formula & system & functional & remark & log10(kf/s⁻¹) at 300 °C starting from the adsorbed pre-reaction complex & log10(kf/s⁻¹) at 400 °C starting from the adsorbed pre-reaction complex \\
\hline
α-cristobalite SiO2(101) at a hydroxyl coverage of 4.9 nm⁻² (one OH per silanol Si) & reaction O-As(NMe2)2* + H2O → O-As(NMe2)(OH)* + HNMe2 (co-reactant's ligand exchange; following O-H* + As(NMe2)3 → O-As(NMe2)2* + HNMe2; the grafted As is bonded to one O of the surface), 1.63 nm² surface cell & transition-state theory on HSE06-D3(BJ)//r²SCAN+rVV10 with a CCSD(T) cluster correction & r2SCAN+rVV10 missed its lab check on barriers & 1.0 & 2.7 \\